Simulation summary

Calculations on WCaSe2O2 [#80] with optB88-vdW (remark: doubtful: the cell and its end members may not have kept one structure) yield an energy of mixing from CaWO4 and CaWSe4 in the I41/a structure of 208.6 meV/atom.